DFT results

formula & symmetry & case & functional & remark & result \\
\hline
hydrogen transfer from cyclo[C(CH$_{3}$)(SiH)CHCHCHCH]* to the Si-terminated ZrSi$_{2}$(021) surface (axes c < a < b), giving cyclo[C(CH$_{3}$)(Si)CHCHCHCH]* + H* & - & - & harmonic transition-state theory on optB88-vdW//rev-vdW-DF2 & the same calculation in rev-vdW-DF2 missed its lab check on barriers & log10(k$_{f}$/s⁻¹) at 200 °C 12.0; log10(k$_{f}$/s⁻¹) at 300 °C 12.6; log10(k$_{f}$/s⁻¹) at 400 °C 13.0; log10(k$_{rev}$/s⁻¹) at 300 °C, per site at unit coverages 5.8 \\
hydrogen-passivated (2×1) reconstruction of the germanium (001) surface, outside the reaction site & - & reaction SiHCl3(g) → SiHCl2* + Cl* (dissociative adsorption; SiHCl2 goes to the Ge atom and Cl to the B atom) at the two atoms of one dimer (bare Ge and bare B), 2.56 nm² simulation cell & rev-vdW-DF2//r2SCAN+rVV10 & not checked against measurements; its electronic state is in doubt & ΔE$_{rxn}$ from the separated reactants to the product -1.39 eV \\
amorphous In-Ga-Zn-O (In:Ga:Zn = 1:3:2) & - & O atom (bonded to 3 Ga and 1 Zn; to 2 Ga and 1 Zn without the defect; 3.77 Å from the defect) at interstitial H (charge +1; as a hydroxyl; nearest metals Ga at 2.4 Å, Zn at 2.6 Å, In at 3.0 Å, Ga at 3.1 Å and Zn at 3.3 Å) & r2SCAN & such values missed their lab check; a learned potential made the glass & ¹⁷O NMR quadrupolar coupling parameter C_Q 2.93 MHz; η$_{Q}$ 0.75 \\
TiAl$_{3}$ & No. 139 & D0₂₂, (001)[110] shear, other stress components relaxed & r2SCAN & - & change in volume when sheared to 1.4% strain 0.0 %; change in volume when sheared to 3.5% strain 0.1 %; change in volume when sheared to 7% strain 0.5 %; change in volume when sheared to 10.5% strain 1.0 %; change in volume when sheared to 14% strain 1.8 %; change in volume when sheared to 17.5% strain 2.7 % \\